## bare Pt(111) slab, surface Pt atom (bonded to 9 Pt, and to O of the adsorbate; 0.1 Å above the adsorbate-free surface's top heavy atom) beside intact adsorbed MoO2Cl2, coverage 0.94 per nm²
r²SCAN+rVV10 results
remark: partly dissociated, with a bond stretched by over 18%
shortest bond length Pt-Pt: 2.73 Å
longest bond length Pt-Pt: 2.91 Å
bond length Pt-O (to the adsorbate): 2.09 Å